At the RPBE//rev-vdW-DF2 level, CH3CH(CH3)CH3* → CH3CH(CH2)CH3* + H* on the Al-terminated Al3Ti(110) surface (remark: the reactant is unbound in this method, so this means little) shows an activation barrier relative to the adsorbed reactant of 1.89 eV.
At the HSE level, a nearest-neighbor Vac_{N}–Si_{N} pair in β-Si3N4 (charge -1, spin 1/2, on the N site with 3 Si at a mean 1.74 Å and the N site with 3 Si at a mean 1.74 Å, about C1 symmetry, nucleus: Si with 3 Si at 2.17 to 2.21 Å, part of the defect, 2.54 Å from the atom with the most spin) (remark: this charge is never the stable one) shows a Voronoi spin population of the atom of 0.102 electrons, an atomic s spin population ρ_s (PAW sphere) of 0.017 electrons, an atomic p spin population ρ_p (PAW sphere) of 0.006 electrons and a d contribution to the site's PAW-sphere spin magnetisation of 0.014 electrons.
At the DFT-LDA level, a perovskite superlattice with SrTiO3 and LaAlO3 layered parallel to the (111) plane (2/2 cation-layer sequence, zero stress, sp. gr. P1) (remark: not checked against measurements; functionals give different space groups) shows a calculated band-gap energy of 2.74 eV.
At the optB88-vdW//rev-vdW-DF2 level, the reaction Ta(CH3)Cl* → Ta(CH3)* + Cl* on Al-terminated Al3Ta(110) (remark: this method puts whole depositions too far uphill) shows a reaction energy for separately adsorbed reactants and products of 0.66 eV.
At the optB88-vdW//rev-vdW-DF2 level, BO on CsCl-type RuSi(110) terminated by both Ru and Si (remark: the same calculation in rev-vdW-DF2 missed its lab check) shows a formation energy w.r.t. BH3(g) + H2O(g) + H2(g) of -1.70 eV.
At the r²SCAN-D4//ωB97X-D3(BJ) level, cleavage of the NbCl4(CO)–Cl bond in gas-phase NbCl5(CO) (remark: not checked against measurements) shows a bond dissociation energy at 0 K of 3.01 eV.
According to r²SCAN, an O atom (bonded to 1 In and 3 Zn; 3.54 Å from the defect) at interstitial H (charge -1; as a hydroxyl; nearest metals Zn at 2.3 Å, In at 2.4 Å, Zn at 2.4 Å, Zn at 2.5 Å and Zn at 2.8 Å) in non-crystalline InGaZnO4 (remark: such values missed their lab check; a learned potential made the glass; it may ionize in a larger cell; metals trap two of the electrons, and in HSE06 such forms are almost never as stable as charge +1; includes a lasting rearrangement of the glass) has a C_Q (e²qQ/h) of ¹⁷O of -2.84 MHz and an EFG asymmetry parameter η of 0.86.
According to optB88-vdW//rev-vdW-DF2, the CH2CHCH2 + O → CH2CHCH + OH reaction with all species adsorbed on Ir(111) (remark: not checked against measurements) has a reaction energy for separately adsorbed reactants and products of 0.23 eV.
According to r²SCAN+rVV10, wurtzite GaN with Sr on 8.33% of the cation sites and Ge on 8.33% of the cation sites (stress-free, one quasi-random Ga40Sr4Ge4N48 cell) has a mean basal-plane Born effective charge of Ga (⊥ c) of 2.67 e, a mean BEC of Ga along c of 2.79 e, a mean basal-plane Born effective charge of Sr (⊥ c) of 2.29 e, a mean BEC of Sr along c of 2.42 e, a mean basal-plane Born effective charge of Ge (⊥ c) of 3.13 e and a mean BEC of Ge along c of 3.34 e.
At the TASK level, V_O near the SiO2/Si0.75Ge0.25(001) interface, Si0.75Ge0.25 strained to Si (layer: amorphous SiO2, distance from interface 2: 4.5 Å, bonded atoms: 2 Si) (remark: one site in one model; shallow levels aren't counted) shows a sole stable charge state within the Si0.75Ge0.25 band gap of 0.00 e.
According to PBE0-D4//rev-vdW-DF2, the sublimation In3(C2H6Sb)3(Me)6(s) → In3(C2H6Sb)3(Me)6(g) (C2H6Sb has SMILES [CH3][Sb-][CH3]) (molecular crystal, space group P21/c, 4 formula units per primitive cell) (remark: the same calculation in rev-vdW-DF2 missed its lab check on differences between like compounds) has an electronic sublimation energy (no vibrational corrections) of 148.1 kJ/mol, a ΔH_subl at T = 298 K of 144.0 kJ/mol and a D4 contribution to ΔE_sub (static) of 178.7 kJ/mol.
At the scalar-relativistic r²SCAN level, the niobium–iodine neutral-atom pair in isolation (lowest state found, φ defined by V(r) = (Z_1Z_2e²/4πε_0r)φ(r)) (remark: not checked against measurements) shows a V(r)/[Z₁Z₂e²/(4πε₀r)] at a separation of 0.35 Å of 0.0944, a V(r)/[Z₁Z₂e²/(4πε₀r)] at a separation of 0.4 Å of 0.0741, a V(r)/[Z₁Z₂e²/(4πε₀r)] at a separation of 0.45 Å of 0.0599, a V(r)/[Z₁Z₂e²/(4πε₀r)] at a separation of 0.5 Å of 0.0495, a V(r)/[Z₁Z₂e²/(4πε₀r)] at a separation of 0.6 Å of 0.0343 and a V(r)/[Z₁Z₂e²/(4πε₀r)] at a separation of 0.7 Å of 0.0233.
According to RPBE on rescaled r²SCAN geometries, a free-standing 0.63 nm thick (110) film of cubic RuAl (space group #221) (3 atomic layers thick, top surface covered by an ordered fluorine overlayer at 7.9 atoms nm⁻²) (remark: this method missed its lab check on elements' work functions) has a (Φ_top + Φ_bottom)/2 of 4.81 eV.
According to r²SCAN+rVV10, (1,5-cyclooctadiene)(ethylcyclopentadienyl)iridium adsorbed on bare Cu(111) (coverage 0.67 per nm², intact) has an adsorbate charge state from Bader charge analysis (net charge, electron gain negative) of -0.02 e and a change in surface work function due to the adsorbate of -0.81 eV.
According to r²SCAN+rVV10, a free-standing HfO2 slab (parent phase: monoclinic P21/c, orientation: (111), cation layers: 5) (1 O removed per 49 Å² of each surface, with 2 Cl added in place of each) (remark: not checked against measurements) has a CN_eff (cation layer 1 from the surface, two-face average) of 5.9, a CN_eff (cation layer 2 from the surface, two-face average) of 6.7 and a CN_eff (cation layer 3 from the surface, two-face average) of 6.7.
At the r²SCAN level, a Zn atom (bonded to 4 O; 2.62 Å from the defect) at an O vacancy holding two H (charge +2; as one H on metal and a hydroxyl; the missing O was bonded to 2 Ga and 1 Zn; nearest metals Ga at 1.8 Å, Zn at 1.9 Å, Ga at 2.0 Å, Ga at 3.2 Å and Ga at 3.4 Å) in a-In–Ga–Zn–O with cation ratio In:Ga:Zn = 1:1:4 (remark: not checked against measurements; a learned potential made the glass; without the cell's charged background, about 0.2 eV higher per unit of positive charge; with the core hole its sign may differ) shows an initial-state Zn 1s core-level shift (CLS) from the mean Zn binding energy in the defect-free film of 0.09 eV and a Zn 1s binding energy shift without final-state effects, relative to the same atom in the absence of the defect of 0.14 eV.
At the scalar-relativistic r²SCAN level, an isolated pair of neutral Kr and W atoms (lowest electronic state found, spin-unrestricted) shows an excess of α over β electrons at an interatomic distance of 1.4 Å of 4, an excess of α over β electrons at an interatomic distance of 1.5 Å of 4, an excess of α over β electrons at an interatomic distance of 1.6 Å of 4, an excess of α over β electrons at an interatomic distance of 1.8 Å of 4, an excess of α over β electrons at an interatomic distance of 2 Å of 4 and an excess of α over β electrons at an interatomic distance of 2.2 Å of 6.
According to r²SCAN + Boltzmann transport with a constant mean free path, cubic Zr3Au2Al (space group #227) (r²SCAN geometry) (remark: this method missed its lab check; the bands' parts of the mean Hall coefficient nearly cancel, so unequal scattering could change even its sign) has an initial slope dρ_H/dB of the ordinary Hall resistivity at 295 K (negative if electron-like) of 5.30 ×10⁻¹⁰ m³/C.
According to r²SCAN, a Ga atom (bonded to 4 O; 3.09 Å from the defect) at an O vacancy holding one H (charge -1; as H on metal; the missing O was bonded to 3 In; nearest metals In at 1.6 Å, In at 2.1 Å, Ga at 3.1 Å, In at 3.5 Å and In at 3.6 Å) in amorphous ternary oxide containing indium and gallium in a mole ratio of 1 to 1 (remark: such values missed their lab check; a learned potential made the glass; it may ionize in a larger cell; metals trap two of the electrons, and in HSE06 such forms are almost never as stable as charge +1) has a ⁷¹Ga C_Q of 18.8 MHz and an EFG asymmetry parameter η of 0.06.
At the r²SCAN+rVV10 level, polar orthorhombic (Pca2_1) HfO2, Al on 6.25% of cation sites, Ti on 3.12% of cation sites, compensating O vacancies on 1.56% of O sites (stress-free, single Hf29Al2TiO63 special quasirandom structure, collective polarization reversal through the nonpolar tetragonal intermediate) (remark: not checked against measurements; the tetragonal structure is distorted) shows a transition-state energy for polarization switching, relative to the initial polar state of 71.6 meV per formula unit, a ΔE(reversed − initial), same dopant site occupancy of 43.3 meV per formula unit and a ferroelectric polarization P_s along c, half of the total reversal 2P_s of 45.5 μC/cm2.
According to r²SCAN+rVV10, a single Ir adatom on W(110) under 1.5% of biaxial tension has an adatom–W bond length (shortest) at the lowest-barrier diffusion transition state of 2.38 Å, a saddle-point height over the outermost atom of the clean surface, lowest-energy hopping path of 1.86 Å, a Bader charge at the saddle point of the lowest-barrier hop of -0.85 e and a magnitude of the adatom's Hirshfeld magnetic moment (spin only) at the easiest hop's transition state of 0.00 μB.
According to r²SCAN+rVV10, the reaction SiH2(NEt2)2 → C8H21N2Si* + H* (by C-H scission; SiH2(NEt2)2 = bis(diethylamino)silane) on clean ruthenium (0001) surface (1.57 nm² of surface per supercell) (remark: this method missed its lab check on barriers; a lower path may exist; other bonds change too) has an apparent activation energy relative to the separated reactants of -3.67 eV and a highest energy barrier from a minimum lying on the path itself of 0.64 eV.
According to r²SCAN, P on Si's site in 4H-SiC (space group P63mc) (4H polytype, quasi-cubic (k) Si site, charge +1) has an off-centre shift of phosphorus relative to the lattice site of 0.00 Å.
At the r²SCAN level, a Ga atom (bonded to 4 O at 1.84 to 1.88 Å) in a-In–Ga–Zn–O with cation ratio In:Ga:Zn = 3:1:1 (pristine, quenched model 3) (remark: such values missed their lab check; a learned potential made the glass) shows a ⁷¹Ga C_Q of -17.5 MHz and an EFG asymmetry parameter η of 0.65.